Task: estimate the RPBE//r2SCAN+rVV10 result for the reaction GaMe3 → GaMe2* + Me* (dissociative adsorption) on Mo(110) clean surface (in-plane supercell area 1.12 nm²) (remark: r2SCAN+rVV10 missed its lab check on barriers).
Answer: surface reaction barrier from the adsorbed reactant, E_act 0.07 eV, ETS relative to separated reactants -0.20 eV and reverse barrier 1.00 eV

Task: estimate the HSE06 result for O interstitial near the amorphous Al2O3/amorphous InGa3Zn2O8 interface (0.9 Å into the amorphous InGa3Zn2O8 from interface 2, bonded to 1 Al + 1 In + 1 O at charge +2, bonded to 1 Ga + 1 In + 1 Zn at charge -2) (remark: one site in one model).
Answer: total spin magnetization in charge state 0 0.00 μB, d(O–O), shortest bond of the O atom, q = 0 1.474 angstrom and q_IAO(O), charge state 0 -0.44 e

Q: What does LAK give for Cu3Au-type HfRh3 (geometry optimized at the r²SCAN level)?
A: The Sharvin conductance per unit area through the (001) plane is 0.971 ×10¹⁵ S/m², the Sharvin conductance per unit area through the (110) plane is 0.988 ×10¹⁵ S/m² and the Sharvin conductance per unit area through the (111) plane is 1.02 ×10¹⁵ S/m².

Task: estimate the ωB97X-D3(BJ) result for the transition state for the gas-phase silylation reaction Co(CH2CHCH2)(CO)3 + SiH2Cl2 → Co(SiHCl2)(CO)3 + CH3CHCH2 (via the spin-singlet route).
Answer: imaginary frequency magnitude 742 cm^-1, bond length d_Co–H of the additional bond between the two reacting species 1.46 angstrom, Mayer bond order for the additional inter-reactant Co-H bond 0.58 and q_Hirshfeld (first reactant fragment) 0.08 e

Task: estimate the PBEsol ΔSCF on r2SCAN+rVV10 geometries result for an N atom (bonded to N, and to Ru of the surface) of intact adsorbed N2 on bare RuAl(110) (coverage 1.00 per nm²) (remark: not checked against measurements).
Answer: N 1s binding energy plus the adsorbate-free surface's work function, minus the same level's binding energy for N bonded to N in gas-phase N2 -4.79 eV

Q: What does DD-PBE0 on HSE06 geometries give for O_N in beta-Si3N4 [P6_3/m, hexagonal] (charge -2, spin 1/2, on the N site with 3 Si at a mean 1.74 Å, about C1 symmetry, nucleus: Si with 4 N at 1.73 to 1.74 Å, 3.1 Å from the atom with the most spin) (remark: this charge is never the stable one; the isotropic part lacks core polarization)?
A: The Fermi-contact hyperfine coupling a for silicon-29 is -58.6 MHz and the A_dip(²⁹Si) (A∥ = A_iso + 2A_dip) is -3.06 MHz.

Q: What does r2SCAN on HSE06 geometries give for Vac_Zn in zincite (ZnO) (charge 0, spin 1, about Cs symmetry, nucleus: O with 3 Zn at 2.00 to 2.01 Å, with the most spin, mean of 2 alike) (remark: in a test radical the isotropic part was over 25% off the all-electron value)?
A: The isotropic hyperfine parameter a for ¹⁷O is -33.4 MHz and the uniaxial hyperfine constant b of the oxygen-17 nucleus (A∥ = a + 2b) is -39.7 MHz.

Q: What does rev-vdW-DF2//r2SCAN+rVV10 give for TaF5 adsorbate on non-crystalline HfO2 with an areal density of 6.7 OH groups per nm² (intact molecule, surface coverage 0.84 nm^-2) (remark: not checked against measurements; one small patch, and a learned potential made the glass; counts from the monomer, though the vapour can be largely dimers)?
A: The E_ads (negative for stable adsorption) is -1.95 eV.

Task: estimate the ωB97M-V without VV10//ωB97X-D3(BJ) result for gaseous HfI3 (name: hafnium triiodide) (remark: not checked against measurements).
Answer: electronic contribution to the mean static polarizability 21.9 Å³

Q: What does r2SCAN+rVV10//rev-vdW-DF2 give for cyclo[CH(O)CH2CH2CHCHCH]* → chd* + O* on Ru(0001) (chd: 1,3-cyclohexadiene) (remark: the same calculation in rev-vdW-DF2 missed its lab check)?
A: The reaction barrier measured from the adsorbed reactant is 0.72 eV.

Task: estimate the r2SCAN+rVV10 result for a 3-atom Al cluster on single-layer hexagonal BN (lowest-energy structure lying parallel to the surface).
Answer: minimum Al–Al distance within the cluster 2.50 angstrom, shortest bond length to surface N 3.82 angstrom, net Bader charge of the cluster 0.08 e, μ_spin(cluster), Hirshfeld 0.9 μB and cluster/support interaction energy with the isolated cluster kept at its adsorbed geometry (positive for attraction) 0.33 eV

Q: What does HSE06 give for an interstitial O2 molecule in 1:1:2 amorphous In-Ga-Zn oxide (ratio In:Ga:Zn) (EF at the CBM, relative to O2 gas) (remark: a learned potential made the glass; not checked against measurements, and a related check on crystals missed; without dispersion)?
A: The standard deviation of the defect formation energy over void-adjacent sites (q = 0) is 0.46 eV, the standard deviation of the defect formation energy over void-adjacent sites (q = -1) is 0.54 eV and the standard deviation of the defect formation energy over void-adjacent sites (q = -2) is 0.67 eV.

Task: estimate the scalar-relativistic MP2 result for the Ni–Mo pair (neutral atoms, isolated) (ΔE = E_pair − ΣE_atom, lowest electronic state identified) (remark: not checked against measurements; less sure, as one determinant describes the pair poorly).
Answer: potential energy of interaction with the atoms 0.9 Å apart 178.3 eV, potential energy of interaction with the atoms 1 Å apart 106.5 eV, potential energy of interaction with the atoms 1.1 Å apart 63.37 eV, potential energy of interaction with the atoms 1.2 Å apart 36.83 eV and potential energy of interaction with the atoms 2 Å apart -0.248 eV

Task: estimate the CCSD(T)//ωB97X-D3(BJ) result for the gas-phase dissociation CH2FCH=CH2 → allyl + F (parent molecule: 3-fluoropropene, allyl: allyl radical) (remark: not checked against measurements).
Answer: bond cleavage energy at 0 K 4.14 eV

Task: estimate the r2SCAN+rVV10 result for the rutile phase of TiO2 ((101) film at -2% biaxial strain, space group P21/c, the ideal rutile cell's axes) (remark: not checked against measurements).
Answer: a-axis lattice constant 4.542 angstrom, unit-cell edge length b 4.492 angstrom, c 2.965 angstrom, unit-cell volume per formula unit (V/Z) 30.23 Å³ and largest departure of a unit-cell angle from 90° 1.9 degrees

Task: estimate the optB88-vdW//r2SCAN+rVV10 result for the reaction RuCpEt(CO)2 → C9H9O2Ru* + H* (by C-H scission; RuCpEt(CO)2 = dicarbonyl(cyclopentadienyl)(ethyl)ruthenium) on clean W(110) surface (in-plane cell area 1.13 nm²) (remark: not checked against measurements).
Answer: ΔE_rxn (separated reactants → adsorbed products, surface annealed) -4.30 eV

Q: What does r2SCAN give for an In atom (with a share of the trapped electrons; neighbours O at 2.11, 2.14, 2.16 and 2.19 Å; nearest metal In at 2.85 Å; 4.11 Å from the defect) at interstitial H (charge -1; as a hydroxyl; nearest metals Ga at 2.2 Å, In at 2.6 Å, In at 2.6 Å, Zn at 2.9 Å and In at 3.4 Å) in amorphous InGaZnO4 (cooled at 270 K/ps) (remark: not checked against measurements; a learned potential made the glass; it may ionize in a larger cell; metals trap two of the electrons, and in HSE06 such forms are almost never as stable as charge +1; without the cell's charged background, about 0.2 eV higher per unit of positive charge; with the core hole its sign may differ)?
A: The initial-state In 1s core-level binding energy shift relative to the In average in the defect-free film is 0.28 eV and the change in the atom's initial-state In 1s binding energy on introducing the defect is 0.22 eV.

Q: What does transition-state theory on rev-vdW-DF2//r2SCAN+rVV10 (no better than guessing on published processes) give for the initial uptake of tricarbonyl(1,3-cyclohexadiene)ruthenium after the inhibitor butanal (100 Pa; a full layer wherever it stays) on bare Ru(0001) versus amorphous SiO2 with 4.1 OH per nm² (precursor at 10 Pa) (remark: this method missed its lab check on sticking probabilities; first steps on ideal surfaces, not a film's selectivity; one patch of a glass that a learned potential made; the limits are for a further step that takes 1 s or no time; the slab has a lower form; this approach missed its lab check on selectivity; uptake on Ru(0001) may be too high; uptake on SiO2 may be too low)?
A: The lower limit of log10 of the uptake-rate ratio Ru(0001)/SiO2 at 150 °C is -10.5, the lower limit of log10 of the uptake-rate ratio Ru(0001)/SiO2 at 250 °C is -8.9, the lower limit of log10 of the uptake-rate ratio Ru(0001)/SiO2 at 350 °C is -7.8, the log10(uptake rate on Ru(0001) / uptake rate on SiO2) at 150 °C, upper limit is -1.1, the log10(uptake rate on Ru(0001) / uptake rate on SiO2) at 250 °C, upper limit is 0.5 and the log10(uptake rate on Ru(0001) / uptake rate on SiO2) at 350 °C, upper limit is -0.2.

Task: estimate the optB88-vdW//rev-vdW-DF2 result for CH3C(CH3)O* on TiSi2(131) (C54 phase, Si/Ti termination, cell with a < b < c) (remark: the same calculation in rev-vdW-DF2 missed its lab check on binding energies).
Answer: G_ads (harmonic), 10 Pa, 200 °C -0.67 eV, G_ads (harmonic), 10 Pa, 300 °C -0.38 eV and G_ads (harmonic), 10 Pa, 400 °C -0.10 eV

Q: What does PBE0-D3(BJ) give for gaseous [La(OtBu)3]2?
A: The μ is 0.63 D, the E_HOMO is -6.92 eV, the calculated HOMO-LUMO energy gap is 6.27 eV, the E_ZPE is 1964.4 kJ mol⁻¹, the S°(298 K) is 1165 J/(mol K) and the harmonic IR peak position of the most intense band is 1021 cm^-1.

Q: What does r2SCAN+rVV10 give for a regular Si-O bond near the interface of HfO2/SiO2 on Si0.75Ge0.25(001) strained to Si (0.5 Å into the amorphous SiO2 from interface 1, the upper (001) face of Si0.75Ge0.25 against SiO2, total charge 0, reaction: Si-O + H2 → Si-H + H-O) (remark: one path at one site in one model; may include a change elsewhere in the stack; not checked against measurements)?
A: The reverse barrier is 0.85 eV.

Task: estimate the CCSD(T)//ωB97X-D3(BJ) result for the GeCl2(OH) + Cl⁺ + 2e⁻ channel in the electron ionization of gas-phase GeCl3(OH) (remark: not checked against measurements).
Answer: minimum energy thermochemically required for the reaction at 0 K 16.84 eV

Task: estimate the ωB97X-D3(BJ) result for gaseous TeOF2 (name: difluorooxotellurium).
Answer: Hirshfeld charge q(Te) 0.81 e, Hirshfeld charge q(O) -0.40 e and partial charge per F atom (Hirshfeld) -0.21 e

Task: estimate the harmonic transition-state theory on r2SCAN+rVV10//rev-vdW-DF2 result for the dissociation of adsorbed CH3NH into adsorbed CH3N and H on the Hf/N-terminated HfN(100) surface (remark: the same calculation in rev-vdW-DF2 missed its lab check on barriers; the program warned about an electronic state).
Answer: log10(kf/s⁻¹) at 200 °C -1.6, log10(kf/s⁻¹) at 300 °C 1.2, log10(kf/s⁻¹) at 400 °C 3.1 and log10 kb (s⁻¹ per site, unit coverages) at 300 °C 0.5

Q: What does r2SCAN+rVV10 give for an F atom (bonded to Ti, and to Si of the surface; one of 2 alike) of intact adsorbed TiF4 on bare CoSi2(111), ending in a Si-Co-Si trilayer (coverage 0.91 per nm²)?
A: The length of the F–Ti bond is 2.04 angstrom, the interatomic distance of the F-Si bond (adsorbate to substrate) is 1.75 angstrom and the z coordinate relative to the highest non-hydrogen atom of the slab without adsorbate is 1.7 angstrom.

Task: estimate the PBE0-D3(BJ)/SMD//B3LYP-D4 result for splitting of Si(CH3)2(OH)–OSi(OH)3 (a cluster mimicking low-k organosilica) at the Si–O bond by F⁻ in water (direct reaction in 1 M etchant without forming an adduct, 3 extra explicit solvent waters) (remark: this method missed its lab check; the change with temperature is unreliable; a lower path may exist).
Answer: log10 of the per-bond transition state theory rate in s⁻¹ at 80 °C in 1 M etchant -5.3

Task: estimate the BEEF-vdW on rescaled rev-vdW-DF2 geometries result for Sn in place of one Ni atom 1.7 Å below the Ni/Si-terminated NiSi(111) surface (axes b < a < c, Sn relaxes off the site) (remark: the same calculation in rev-vdW-DF2 missed its lab check on pure metals; metastable, as the impurity lies over 1 eV lower away from the site).
Answer: substitution energy (Sn taken from solid α-Sn, Ni returned to ferromagnetic solid Ni) 2.72 eV

Task: estimate the one-shot HSE06 on r2SCAN+rVV10 orbitals and geometries result for a slab model of the orthorhombic Pca21 ZrO2 (011) surface (free-standing, 16 cation layers) (polar c axis, bare surfaces, positive and negative faces defined by the polarization before relaxation) (remark: not checked against measurements; the film left that phase as it relaxed, and what it became depends on the search).
Answer: slab energy in excess of the bulk crystal divided by the total area of both surfaces 1.306 J/m^2 and ΔE vs. bulk monoclinic (P21/c) 255.2 meV per cation

Task: estimate the rev-vdW-DF2 result for the reaction Al(CH3CH(CH2)CH3)2Cl* → Al(CH3CH(CH2)CH3)Cl* + CH3CH(CH2)CH3* on Al-terminated θ-CuAl2(001) (remark: this method puts whole depositions too far uphill).
Answer: reaction energy with each species adsorbed separately -0.10 eV

Q: What does ωB97M-V//r2SCAN+rVV10 give for the reaction Sr* + 2 F* → Sr vacancy + SrF2(g) at a top Sr atom (originally bonded to 7 F) on SrF2(111) surface (1.29 nm² slab cell) (remark: not checked against measurements)?
A: The ΔE_des of the etch product is 6.88 eV.

Task: estimate the DLPNO-CCSD(T)/CBS//B3LYP-D4 plus ωB97M-V/SMD solvation with no outer waters result for the ligand exchange [Hf(OH)6]²⁻ + C3H4O4 → [Hf(C3H2O4)(OH)4]²⁻ + 2 H2O in water (ligand, in any protonation state: malonate) (remark: not checked against measurements, and ωB97M-V/SMD's mean absolute error on binding constants is 8.1 log units).
Answer: log K value for the reaction at 25 °C 21.2

Q: What does r2SCAN give for Be_C in 4H-SiC [P6_3mc, hexagonal] (k configuration on the C sublattice, M(q = -1) = 1 μ_B, M(q = -2) = 0 μ_B) (remark: the same atoms are lower as another defect; from an extrapolated curve; such barriers missed their lab check, and real ones can be far lower)?
A: The classical hole capture barrier at charge -2 from the configuration coordinate diagram is 1.44 eV.